Simulation summary

orthorhombic KCuSe (Cmcm) by r²SCAN+D3(BJ)-ATM → lowest q = 0 optical phonon frequency ν_opt (minus sign if imaginary) 32.53 1/cm, ε∞ (isotropic average) 3.775, zero-frequency electronic refractive index (directional average) 1.943
monoclinic ordered LuHf0.5Zr0.5NO2 (C2) by DFT-r2SCAN (remark: without LO-TO splitting) → highest Γ-point phonon frequency 845 1/cm
rhombohedral Mn2Ge3S2Se3 (R3m), P = 0.5 GPa by DFT-PBEsol → magnetization M 0.97 μB per atom
orthorhombic AlGa2NAs2 (Imm2), +0.75% axial strain in the [100] direction by GAM (remark: without LO-TO splitting) → highest Γ-point phonon frequency 438 1/cm
orthorhombic TaIrCu (Cmcm) by DFT-r2SCAN → lowest q = 0 optical phonon frequency ν_opt (minus sign if imaginary) 60.62 1/cm
YSc5AlN7 (R3m), -3% uniaxial strain along [1-100] by DFT-HSE06 → cell volume per atom 11.1 Å³/atom
tetragonal HfPt2 (I4/mmm) by DFT-PBEsol → formation energy -1.01 eV/atom
cubic MnPd2In (Fm-3m), P = 5 GPa by DFT-r2SCAN → lowest q = 0 optical phonon frequency ν_opt (minus sign if imaginary) 126.2 1/cm
CsRbSiH6 (F-43m) by DFT-PBEsol → cell volume per atom 15.3 Å³/atom
orthorhombic ZnGa2SnN4 (Pmm2) by PET-OMAD-S (machine-learned potential) → incompressibility 154 GPa
orthorhombic MnNiO2 (Cmmm) by DFT-HSE06 (remark: doubtful) → formation energy -1.63 eV/atom
monoclinic ordered Sn0.375Ge0.25Si0.375 (Cm) by SG4 → formation energy 0.11 eV/atom
hexagonal Ti2PtLiIn2 (P-6m2) by DFT-PBEsol → formation energy -0.35 eV/atom
tetragonal TaMoNb4W6 (I4/mmm) by DFT-PBEsol → cell volume per atom 16.3 Å³/atom
tetragonal ordered LaTa1.5Nb0.5Ru3 (I4mm) by DFT-r2SCAN → electronic density of states near the Fermi level (within about 0.4 eV) 0.553 states/eV per atom, highest Γ-point phonon frequency of the simulation cell 242.7 1/cm
triclinic RbGaGeBr5Cl (P1) by DFT-PBEsol → Cl–neighbour distance averaged over the 2 closest atoms 2.534 Å